Computed values

Within ωB97M(2)//PBE0-D3(BJ), the gas-phase reaction Sn(dmamp)2 + NH3 → Sn(NH2)(dmamp) + Hdmamp (dmamp: 1-dimethylamino-2-methyl-2-propoxo) (remark: not checked against measurements) is found to have an enthalpy of reaction at 298 K of 87.1 kJ mol⁻¹.

Within r²SCAN-D4//ωB97X-D3(BJ), the gas-phase protolysis Ir(acac)(cod) + N2H4 → Ir(NH2NH)(cod) + Hacac (Hacac: acetylacetone (enol), acac: acetylacetonate, cod: 1,5-cyclooctadiene) (remark: the same calculation in ωB97M-V missed its lab check on transition metals' reaction enthalpies) is found to have a ΔH$_{rxn}$ at 298 K of 102.2 kJ mol⁻¹.

Within r²SCAN-D4//ωB97X-D3(BJ), the gas-phase reaction NH3 + Si(CH3)(OSiH3)3 → CH4 + Si(NH2)(OSiH3)3 (second reactant: a molecular model of a methyl; surface modeled: a low-k organosilicate) (remark: not checked against measurements) is found to have a ΔH$_{rxn}$ at 298 K of -64.3 kJ mol⁻¹.

Within r²SCAN-D4//ωB97X-D3(BJ), the gas-phase reaction RuO4 + Si(NH2)3 → RuO3 + Si(O)(NH2)3 (second reactant: a molecular model of a K centre, which is a threefold Si with an unpaired electron; surface modeled: silicon nitride) (remark: not checked against measurements; the pair has a much lower bound form, so the molecule may stay on the site instead) is found to have a ΔH$_{rxn}$ at 298 K of -62.9 kJ mol⁻¹.

Within ωB97M-V//PBE0-D3(BJ), the gas-phase reaction Al(N(CH3)2)(C2H5)2 → Al(N(CH3)2)(C2H5) + C2H5 (remark: not checked against measurements) is found to have an enthalpy of reaction at 298 K of 332.5 kJ mol⁻¹.

Within r²SCAN-D4//ωB97X-D3(BJ), the gas-phase abstraction TaF5 + CH3 → TaF4 + CH3F (remark: the same calculation in ωB97M-V missed its lab check on transition metals' reaction enthalpies; strong spin-orbit coupling is left out) is found to have a ΔH$_{rxn}$ at 298 K of 140.1 kJ mol⁻¹.

Within ωB97M-V//ωB97X-D3(BJ), the gas-phase ligand exchange BCl3 + BH3 → BHCl2 + BH2Cl (remark: not checked against measurements) is found to have a ΔH$_{rxn}$ at 298 K of -25.3 kJ mol⁻¹, a reaction free energy ΔG at 100 °C and 1 bar of -34.4 kJ mol⁻¹, a reaction free energy ΔG at 200 °C and 1 bar of -36.6 kJ mol⁻¹, a reaction free energy ΔG at 300 °C and 1 bar of -38.7 kJ mol⁻¹ and a reaction free energy ΔG at 400 °C and 1 bar of -40.8 kJ mol⁻¹.

the gas-phase reaction Ti(N(CH3)2)4 + SiH(NH2)3 → TiH(N(CH3)2)3 + Si(NH2)3(N(CH3)2) (second reactant: a molecular model of a hydride on nitride; surface modeled: silicon nitride) was studied in PW6B95-D3(BJ)//ωB97X-D3(BJ) (remark: not checked against measurements), where its ΔH$_{rxn}$ at 298 K equals 25.8 kJ mol⁻¹.

the abstraction Al(CH$_3$)$_2$Cl(g) + CH$_3$(g) → Al(CH$_3$)$_2$(g) + CH$_3$Cl(g) was studied in PW6B95-D3(BJ)//ωB97X-D3(BJ), where its ΔH$_{rxn}$ at 298 K equals 155.5 kJ mol⁻¹.

Within PBE0-D3(BJ)//ωB97X-D3(BJ), the gas-phase addition of CH$_3$OH to MoO$_2$Cl$_2$ to form MoO(CH$_3$O)(OH)Cl$_2$ (remark: not checked against measurements) is found to have a ΔH$_{rxn}$ at 298 K of -30.5 kJ mol⁻¹.

the gas-phase conversion of WF$_6$ to W(NH$_2$NH)F$_5$ via protonolysis by N$_2$H$_4$ with release of HF was studied in CCSD(T)//ωB97X-D3(BJ) (remark: the same calculation in ωB97M-V missed its lab check on transition metals' reaction enthalpies), where its ΔH$_{rxn}$ at 298 K equals -3.4 kJ mol⁻¹.

Within PBE0-D3(BJ)//ωB97X-D3(BJ), the gas-phase abstraction MoHCp(CO)3 + OH → MoCp(CO)3 + H2O (remark: the same calculation in ωB97M-V missed its lab check on transition metals' reaction enthalpies) is found to have a ΔH$_{rxn}$ at 298 K of -199.9 kJ mol⁻¹.

the gas-phase oxidative addition Ru(cod)(CO)2 + SiH4 → RuH(SiH3)(cod)(CO)2 (cod: 1,5-cyclooctadiene) was studied in PW6B95-D3(BJ)//ωB97X-D3(BJ) (remark: the same calculation in ωB97M-V missed its lab check on transition metals' reaction enthalpies; the path may end in a higher isomer of the product), where its ΔH$_{rxn}$ at 298 K equals -111.9 kJ mol⁻¹.

Within ωB97M-V//PBE0-D3(BJ), the gas-phase reaction Te(OiPr)2 → TeH(OiPr) + Me2CO (remark: not checked against measurements) is found to have an enthalpy of reaction at 298 K of 35.6 kJ mol⁻¹, a Gibbs free energy change of the reaction at 298 K and 1 bar of -24 kJ mol⁻¹, a Gibbs free energy change of the reaction at 500 K and 1 bar of -65 kJ mol⁻¹ and a Gibbs free energy change of the reaction at 700 K and 1 bar of -106 kJ mol⁻¹.

Within CCSD(T)//ωB97X-D3(BJ), the gas-phase conversion of Al(CH$_3$)$_2$Cl to Al(NH$_2$NH)(CH$_3$)$_2$ via protonolysis by N$_2$H$_4$ with release of HCl is found to have a ΔH$_{rxn}$ at 298 K of 68.5 kJ mol⁻¹.

Within PBE0-D3(BJ), the gas-phase reaction MoOCl → MoCl + O (remark: not checked against measurements) is found to have an enthalpy of reaction at 298 K of 580.0 kJ mol⁻¹ and a Δ$_r$S(298 K, 1 bar) of 119 J/(mol K).